Calculated properties

r2SCAN run on Ca₂Pt₅Ag₅ (Pmmm) finished: volume = 19.2 Å³ per atom
r2SCAN run on WNi3Rh (P21/m) (remark: metallic, and in good metals electrons carry most of the heat) finished: bulk over shear modulus = 3.03, longitudinal sound speed = 5.51 km/s, transverse sound speed = 2.64 km/s, mean sound speed = 2.96 km/s, Debye temperature = 385 K, minimum lattice thermal conductivity = 1.1 W/(m K)
r2SCAN run on La₇CoPt₄ (Cm) finished: elastic constant (C44) = 6.7 GPa, elastic constant (C55) = 13.0 GPa, elastic constant (C66) = 22.0 GPa, elastic constant (C15) = 0.0 GPa, elastic constant (C25) = 2.8 GPa, elastic constant (C35) = 1.5 GPa
r²SCAN+rVV10 run on C6H6BBrO2 (P-1) finished: electron effective mass = 4.90 electron masses
r2SCAN run on RbSrInO₃ (Cmcm) finished: field gradient Vzz (Rb) = 8.66 ×10²¹ V/m², field gradient's asymmetry (Rb) = 0.19, quadrupole coupling size (Rb) = 28.0 MHz, highest NQR line (Rb) = 14.1 MHz, field gradient Vzz (Sr) = 2.75 ×10²¹ V/m², field gradient's asymmetry (Sr) = 0.33
HSE06 run on TlPr(SeO4)2 (R-3) (remark: 4f levels left out) finished: computed least direct gap = 5.73 eV, computed band gap with spin-orbit coupling = 5.69 eV, computed least direct gap with spin-orbit coupling = 5.69 eV
r2SCAN run on La5Sn2As (I4/mcm) finished: site moments (Sn) = -0.04 μB, site moments (As) = -0.03 μB
r2SCAN run on DyCu4Au (F-43m) finished: bulk modulus = 134 GPa
r2SCAN run on Ba₂Au₃Sn₅ (C2/c) finished: field gradient Vzz (Ba) = 3.29 ×10²¹ V/m², field gradient's asymmetry (Ba) = 0.36, quadrupole coupling size (Ba) = 18.8 MHz, highest NQR line (Ba) = 9.60 MHz
r²SCAN+rVV10 run on ThHTeI (R3m) finished: quadrupole coupling size (H) = 0.028 MHz, highest NQR line (H) = 0.021 MHz, field gradient Vzz (Te) = 4.16 ×10²¹ V/m², field gradient's asymmetry (Te) = 0.00, field gradient Vzz (I) = 5.85 ×10²¹ V/m², field gradient's asymmetry (I) = 0.00
r2SCAN run on CsRbNbF₆ (P3̄1c) finished: formation energy = -3.23 eV per atom
r2SCAN run on Mg₃NiAg₂ (P4/mmm) finished: magnetic moment = 0.00 μB per atom